Computed values

At the PBEsol level, neutral antisite platinum on the titanium sublattice (PtTi) (14-fold site) in hexagonal Ti6PtSn2 [P-62m, hexagonal] (27-atom simulation cell) shows a density of states within about 0.4 eV of the Fermi level of 1.041 states/eV per atom. At the r²SCAN+rVV10+SOC level, hexagonal CaPdNi3B [P6/mmm, hexagonal] shows a density of states within about 0.4 eV of the Fermi level of 0.555 states/eV per atom. At the LDA level, a neutral missing scandium atom (VSc) (site 2 of 3) in orthorhombic Sc5Sb4Bi [Immm, orthorhombic] (30-atom simulation cell) shows a density of states within about 0.4 eV of the Fermi level of 0.352 states/eV per atom. According to r2SCAN, tetragonal MgPd5Bi [P4/mmm, tetragonal] has a density of states within about 0.4 eV of the Fermi level of 0.446 states/eV per atom. At the r2SCAN level, lithium at the tantalum position (LiTa) in cubic TaCo2 [Fd-3m, cubic] (1/8 substitution) shows a density of states within about 0.4 eV of the Fermi level of 1.024 states/eV per atom, a spin polarisation near the Fermi level of -11.54 % and a largest spin moment on one atom of 1.370 μB. According to PBEsol, neutral antisite platinum on the niobium sublattice (PtNb) (8-fold site) in hexagonal Nb5Pt3O [P63/mcm, hexagonal] (36-atom simulation cell) has a density of states within about 0.4 eV of the Fermi level of 0.654 states/eV per atom. At the HSE06 level, orthorhombic Pd4Ni2Ge2Si [Amm2, orthorhombic] shows a density of states within about 0.4 eV of the Fermi level of 0.198 states/eV per atom. At the optB88-vdW level, Cu substituting for Si in YSi2 [P6/mmm] (1 in 16) shows a density of states within about 0.4 eV of the Fermi level of 0.465 states/eV per atom.